| Crystal | System | Theory | Remark | Franck–Condon level for the 0 → +1 charge change, measured up from the VBM of monolayer WS2 [eV] | E_rel (q: 0 → +1, after the vertical transition) [eV] | Offset ΔQ of the potential energy minima in the configuration coordinate diagram, +1/0 [amu^½ Å] |
|---|---|---|---|---|---|---|
| H at an interstitial site near the interface between the WS2 monolayer and its amorphous HfO2 overlayer | 0.4 Å into the monolayer WS2 from interface 1, bonded to 1 O at charge +1, bonded to 1 Hf at charge -1 | HSE06+D3(BJ) | one site in one model; one charge is only metastable; this method missed its lab check; includes rebonding | 0.78 | 3.18 | 5.3 |